First-principles data

When elpasolite Cs2LiTmCl6 is calculated with r2SCAN, the theoretical density is 3.83 g/cc and the E_compound − E_competing phases is -19 meV/atom.